First-principles data

| Compound | Space group | Case | Functional | E$_{vac}$ − E$_F$ [eV] |
|---|---|---|---|---|
| PtNi$_2$Si$_4$ (11$\bar{2}$0) surface | R$\bar{3}$m | 5.5 Å thick layer | HSE06 | 4.98 |